First-principles data

compound; space group; case; functional; remark; result
monoclinic Ge₇Si₄C; Cm; neutral antisite Si on the Ge sublattice (site 5 of 7), 36-atom cell; PBEsol; -; density of states within about 0.4 eV of the Fermi level 0.095 states/eV per atom
tetragonal intermetallic Ti₄Pd₅Zn; P4/mmm; Au atom occupying a Pd lattice site (site 3 of 3), 1 in 20; PBEsol; -; density of states within about 0.4 eV of the Fermi level 0.975 states/eV per atom
monoclinic Ta₆SbAs₈P₃; Cm; far pair; OFR2; -; density of states within about 0.4 eV of the Fermi level 0.149 states/eV per atom
Sn3Ge7; Imm2; neutral Sn vacancy (site 3 of 3), 30-atom cell; r²SCAN+SOC; -; density of states within about 0.4 eV of the Fermi level 0.241 states/eV per atom
tetragonal strontium platinum gold arsenide Sr₂Pt₃AuAs₄; P-4m2; -; optB88-vdW; -; density of states within about 0.4 eV of the Fermi level 0.398 states/eV per atom
RuPd2NiGe2; P42/nmc; -; PBEsol; -; "density of states within about 0.4 eV of the Fermi level 0.780 states/eV per atom; shear modulus (Hill average) 41.99 GPa; Young's modulus (Hill average) 117.2 GPa; elastic constant C11 210.9 GPa; elastic constant C12 161.2 GPa; elastic constant C13 163.8 GPa"
rhombohedral lithium ytterbium sulfide; R-3m; Cl atom occupying a S lattice site, 1 in 14; mBEEF; -; density of states within about 0.4 eV of the Fermi level 0.168 states/eV per atom
monoclinic intermetallic TaAu₄; C2/m; vanadium atom occupying a Ta lattice site, 1 in 6; HSE06; -; "density of states within about 0.4 eV of the Fermi level 0.433 states/eV per atom; spin polarisation near the Fermi level 2.06 %; net spin moment of the cell 2.826 μB; largest spin moment on one atom 2.623 μB"
BaTi4O6; P4/mmm; neutral O vacancy (4-fold site), 33-atom cell; SOGGA11; -; density of states within about 0.4 eV of the Fermi level 0.542 states/eV per atom
hexagonal cesium samarium sulfide CsSmS₂; P6₃/mmc; Se atom occupying a S lattice site, 25% Se; PBEsol; -; "density of states within about 0.4 eV of the Fermi level 1.847 states/eV per atom; spin polarisation near the Fermi level 99.41 %; net spin moment of the cell 10 μB; largest spin moment on one atom 5.259 μB"
tetragonal intermetallic MgTiZn₆; P4/mmm; -; AM05; -; density of states within about 0.4 eV of the Fermi level 0.544 states/eV per atom
cubic titanium cobalt germanide Ti₄Co₇Ge₆; Im-3m; neutral Ge-site vacancy, 34-atom cell; LDA; -; density of states within about 0.4 eV of the Fermi level 0.700 states/eV per atom
orthorhombic tantalum vanadium silicide Ta₅V₅Si₆; Amm2; neutral Ta-site vacancy (next to 5 Si, 6 Ta and 4 V), 32-atom cell; optPBE-vdW; -; density of states within about 0.4 eV of the Fermi level 0.682 states/eV per atom
rhombohedral zinc tungsten nitride ZnW₈N₉; R3m; far pair; N12; doubtful: the average over energy may be far from the value at the Fermi level itself, and can even change the other way; density of states within about 0.4 eV of the Fermi level 0.447 states/eV per atom
CaScGa; P4/nmm; -; PBEsol; -; density of states within about 0.4 eV of the Fermi level 0.750 states/eV per atom
triclinic tungsten titanium molybdenum telluride W₂TiMoTe₈; P1; -; SOGGA; -; density of states within about 0.4 eV of the Fermi level 0.488 states/eV per atom